With ωB97X-D3(BJ), we obtain for the vapor-phase conversion of GeH(CH3)3 and Al(CH3)3 into Ge(CH3)4 and AlH(CH3)2 by exchange of ligands a d(Ge-H) for the reacting bond of reactant 1 of 1.55 Å, a first-reactant Mayer bond order for the Ge–H bond that undergoes reaction of 0.94, a q_Hirshfeld(Ge) in the first reactant of 0.36 e, a separation between the Al and C atoms of the second reactant's reacting bond of 1.96 Å, an Al–C Mayer bond order in the second reactant (reacting bond) of 1.05 and an aluminum partial charge in reactant 2 (Hirshfeld scheme) of 0.59 e.
With ωB97X-D3(BJ), we obtain for the homogeneous gas-phase protolytic reaction between GeH4 and PH3 producing GeH3PH2 and H2 a d(Ge-H) for the reacting bond of reactant 1 of 1.53 Å, a first-reactant Mayer bond order for the Ge–H bond that undergoes reaction of 0.96, a q_Hirshfeld(Ge) in the first reactant of 0.24 e, a separation between the H and P atoms of the second reactant's reacting bond of 1.42 Å and a H–P Mayer bond order in the second reactant (reacting bond) of 0.98.
With ωB97X-D3(BJ), we obtain for the transition state for gas-phase ligand exchange between GeH3CH2CH3 and Zn(C2H5)2 to give GeH2(CH2CH3)2 and ZnH(C2H5) (singlet path) a r(Ge–H) for the bond being broken of 1.89 Å, a Mayer bond order for the Ge-H bond being cleaved of 0.28, a r(Zn–C) for the bond being broken of 2.13 Å, a Mayer bond order for the Zn-C bond being cleaved of 0.56, an incipient Ge–C bond distance of 2.42 Å and a Mayer bond index for the forming Ge-C bond of 0.43.